Calculated properties

Calculations on the bond-breaking step RuO4* → RuO3* + oxygen adatom on ruthenium (0001) with a preadsorbed CO density of 5.9 nm⁻² (1.02 nm² cell) with harmonic transition-state theory on RPBE//rev-vdW-DF2 (remark: an adsorbed state may be short-lived; it may split as it lands; may be too fast, as any rise to the separated fragments isn't counted) yield a log₁₀ of the forward rate constant kf (s⁻¹) at 200 °C of 12.8, a log₁₀ of the forward rate constant kf (s⁻¹) at 300 °C of 12.8 and a log₁₀ of the forward rate constant kf (s⁻¹) at 400 °C of 12.8.
Calculations on the reaction O-SiMe3* + Ti(OiPr)4 → O-Ti(OiPr)3* + SiMe3(OiPr) (inhibitor's displacement; following O-H* + SiMe3(NMe2) → O-SiMe3* + HNMe2; the grafted Si is bonded to one O of the surface) on hydroxylated α-cristobalite SiO2(101) with 4.9 single silanols per nm² (1.63 nm² cell) with RPBE//r2SCAN+rVV10 (remark: not checked against measurements) yield a binding energy before reaction (negative if bound) of 0.27 eV, an overall reaction energy, from separated reactants to separated products of 0.17 eV, a best-site reaction energy including product desorption, from separated reactants to separated products (best of the sites found) of 0.08 eV, a reaction energy to the adsorbed product state, referenced to the separated reactants, before desorption of 1.16 eV and a desorption energy of the gaseous product of -0.99 eV.